Calculated properties

wurtzite GaN (P6_3mc, #186), As-on-N substitution neighboring a H interstitial defect (As(N)–H(i)), charge 0, spin 1/2, about Cs symmetry, nucleus: As with 4 Ga at 2.27 to 2.30 Å, part of the defect, 3.21 Å from the atom with the most spin / DD-PBE0 on HSE06 geometries (remark: this charge is never the stable one; the isotropic part lacks core polarization) / ⁷⁵As isotropic hfcc 8.33 MHz / axial hyperfine interaction parameter b for ⁷⁵As (where A∥ = a + 2b) 0.41 MHz